Calculated properties

| Crystal | Symmetry | Theory | Temperature coefficient of the phonon-limited resistivity at 300 K [% per K] |
|---|---|---|---|
| YbCoGa₅ | P4/mmm | PBEsol | 0.36 |
| Pa₂GaSb₃ | P-4m2 | PBEsol | 0.35 |